Calculations on YAg₂AlH₈ (space group I4̄) with DFT (PBEsol) yield a hole conductivity effective mass (directional harmonic mean) of 0.798 mₑ.
With hybrid DFT (HSE06), we obtain for Na2Li2TeSe3 (space group P3m1) (at 1 GPa) a calculated direct gap Eg,dir of 0.859 eV.
With MACE-MPA-0 (machine-learned potential), we obtain for V₄NbN₅ (space group R3̄m) a bulk elastic modulus of 273 GPa.
Calculations on TaWN₂ (space group Pmm2) (under biaxial strain of +1.5% in the (001) plane) with DFT (r2SCAN) yield an a-axis length of 2.924 angstrom, a b of 8.830 angstrom, a c lattice constant of 4.970 angstrom, a crystal density of 15.25 g/cm^3, an average distance from each atom to its closest neighbor of 2.210 angstrom and a shortest W nearest-neighbour distance of 2.205 angstrom.
With DFT (PBE), we obtain for BaCaHf2O6 (space group I-42m) an electron effective mass of 0.97 mₑ.
Calculations on Ge₂As₂Te₅ (space group P3̄m1) (+3% [112̄0] uniaxial strain) with rev-vdW-DF2 (remark: doubtful: the gap is so narrow that the bands may be inverted) yield a hole conductivity effective mass (directional harmonic mean) of 0.056 mₑ.
With DFT (PBEsol), we obtain for Cu₄OS (space group P4̄3m) (+2% [111] uniaxial strain) an a-axis length of 4.540 angstrom, a crystal density of 5.367 g/cm^3, an average distance from each atom to its closest neighbor of 1.880 angstrom, a shortest S nearest-neighbour distance of 2.095 angstrom, a distance from sulfur to the furthest atom in its first coordination sphere of 2.096 angstrom and an average Poisson strain of -1.035 %.
With DFT (PBEsol), we obtain for MnCoPdNi (space group Pmm2) (under biaxial strain of +1% in the (010) plane) an a-axis length of 2.656 angstrom, a b of 3.519 angstrom, a c lattice constant of 5.251 angstrom, a crystal density of 9.441 g/cm^3, an average distance from each atom to its closest neighbor of 2.468 angstrom and a shortest Mn nearest-neighbour distance of 2.422 angstrom.
Calculations on a 2D sheet of InGaSSe (in-plane strain: +3%, biaxial) with hybrid DFT (HSE06) (remark: doubtful) yield an ionization energy of 6.6 eV.
Calculations on ilmenite MnNiO3 (space group R-3) with PBE+U yield an a-axis length of 4.978 angstrom and a c lattice constant of 13.77 angstrom. In experiments on it, a = 4.905 Å (ilmenite, 298 K).
Calculations on Ge₅Si (space group P2/m) with SevenNet-l3i5 (machine-learned potential) yield a bulk elastic modulus of 69 GPa.
With MACE-MPA-0 (machine-learned potential), we obtain for Cu₂CdZnO₄ (space group Cm) a V/N of 13 Å^3/atom.
Calculations on OsSi (space group Pm3̄m) with DFT (r2SCAN) yield a density of electronic states g(E) within roughly 0.2 eV on either side of the Fermi level of 0.133 states/eV per atom.
Calculations on Na₆Li₂Fe₅O₁₀ (space group Cm) with PBE+U yield an a-axis length of 8.478 angstrom, a b of 14.37 angstrom, a c lattice constant of 5.763 angstrom and a conventional unit cell angle β of 113.9 deg.
Calculations on Ta₂TiN₃ (space group P6̄m2) (under 4 GPa) with DFT-LDA yield a V/N of 10 Å^3/atom.
Calculations on K₂ClBr (space group R3̄m) (under biaxial strain of +2.25% in the (0001) plane) with DFT (PBE) yield a V/N of 36 Å^3/atom.
Calculations on huebnerite MnWO₄ (AFM, alternating (100) planes) with PBE+U yield a magnetic moment of 0.0 μ_B/atom.
With DFT (PBE), we obtain for LaLu₂SbO₆ (space group R32) a calculated direct gap Eg,dir of 1.069 eV.
Calculations on TiMo₂Co₂Si₃ (space group Cmcm) (under 4 GPa) with r²SCAN+rVV10 yield a calculated electronic band gap of 0.0 eV.
With DFT (PBE), we obtain for GaAlSb₂ (space group P4̄m2) (cell parameters taken from GaAlBi₂) an average distance from each atom to its closest neighbor of 2.790 angstrom and an average Sb-site bond length (4 nearest neighbors) of 2.791 angstrom.
With DFT (r2SCAN), we obtain for Hg₃FeO₃F₃ (space group P1) a magnetic moment of 0.0 μ_B/atom.
With DFT (PBEsol), we obtain for GaAl₂PAs₂ (space group P3m1) (under biaxial strain of +1% in the (0001) plane) a strain component in the direction normal to (0001) of -0.508 %.
With DFT (PBE), we obtain for Cs₂MoZnF₆ (space group Fm3̄m) (remark: doubtful) a maximum site-projected spin moment of 1.085 Bohr magnetons.
With PET-OMat-S (machine-learned potential), we obtain for GeSi₃ (space group Cmcm) a G_VRH of 56.94 GPa, a VRH-averaged elastic modulus E of 137.9 GPa, an isotropic Poisson ratio (VRH) of 0.211, a calculated Vickers hardness (empirical relation) of 8.598 GPa, a longitudinal sound velocity vl (polycrystalline) of 7.103 km/s and a transverse sound velocity vt of the polycrystalline aggregate of 4.298 km/s.